| Crystal | Case | Method | Remark | Solute binding energy relative to an interstitial site in bulk Ru, negative if bound [eV] |
|---|---|---|---|---|
| H solute at the (11-24)[1-100] symmetrical tilt grain boundary in hcp Ru | substituting for Ru 1.0 Å from the boundary plane, one solute atom per 0.65 nm² | r²SCAN | this method missed its lab check; the solute relaxes over 1 Å off that site | 0.97 |